First-principles data

cuprite (cuprous oxide) (+4.5% [110]/[001] shear strain) was studied in SOGGA, where its calculated band gap equals 0.50 eV. In experiments on unstrained Cu2O (Pn-3m), the band gap is 2.0 eV (0 K).
ScPd2Ag (space group P4/mmm) was studied in DFT (PBEsol), where its resistivity times mean free path, ρλ (mean over directions) equals 46.03 10⁻¹⁶ Ω m², its resistivity times mean free path, ρλ (in the basal plane) equals 44.09 10⁻¹⁶ Ω m², its resistivity times mean free path, ρλ (along c) equals 50.47 10⁻¹⁶ Ω m², its Poisson's ratio (Hill average) equals 0.318, its longitudinal speed of sound in a polycrystal equals 4.953 km/s and its transverse speed of sound in a polycrystal equals 2.558 km/s.
Within hybrid DFT (HSE06), LaYPd2 (space group Amm2) is found to have a density of states within about 0.2 eV of the Fermi level of 0.538 states/eV per atom and a mean Fermi velocity of 5.343 10⁵ m/s.
Within DFT (r2SCAN), GdFe₂Si₂ (space group No. 139) (remark: doubtful) is found to have a lowest optical phonon at the zone centre (negative if imaginary) of 142.3 cm⁻¹.
Ca₂IrPdZn (space group No. 8) was studied in hybrid DFT (HSE06), where its calculated band gap equals 0.00 eV.
Within hybrid DFT (HSE06), TaNiGe (space group No. 62) is found to have a calculated band gap of 0.00 eV.
MgGeP2 (space group I-42d) was studied in DFT (LDA), where its formation energy equals -0.30 eV/atom.
In₅GaS₈ (space group No. 82) (under an applied pressure of 6 GPa) was studied in DFT (r2SCAN), where its change in volume equals -14.64 %.
Within DFT (r2SCAN), GeSiC (space group No. 156) (under an applied pressure of 1.5 GPa) is found to have a volume of 13.8 Å³/atom.
Within DFT (r2SCAN), RuSn₂ (space group No. 140) ((110) in-plane biaxial strain of -1%) is found to have a lowest optical phonon at the zone centre (negative if imaginary) of 69.43 cm⁻¹.
Within DFT (r2SCAN), CsPdBr₃ (space group No. 12) ((100) in-plane biaxial strain of +3%) is found to have a longest distance from Br to its first shell of neighbours of 2.466 Å and a strain normal to the (100) plane of -3.039 %.
Sn₃Si₇ (space group No. 119) ((001) in-plane biaxial strain of -1%) was studied in GFN1-xTB (tight binding), where its energy relative to the unstrained cell equals 1.697 meV/atom and its mean in-plane stress, positive in tension equals -0.919 GPa.